First-principles data

Calculations on the neutral phosphorus vacancy (site 1 of 5) in Al₆As₂InP₅ [Imm2] (relative to the pure elements, supercell of 28 atoms) with PET-OMat-S (machine-learned potential) yield a defect formation energy of 3.84 eV.